Calculated properties

Crystal & Symmetry & Theory & Formation enthalpy [eV atom⁻¹] \\
\hline
tetragonal UIr$_{2}$Si$_{2}$ & #129 & r²SCAN & -0.96 \\
HfCu2Si2 & I4/mmm & r²SCAN & -0.40 \\
tetragonal Ti$_{2}$SnH$_{3}$ & #129 & r²SCAN & -0.40 \\
tetragonal LaSbOSe$_{2}$ & #129 & r2SCAN+rVV10 & -1.88 \\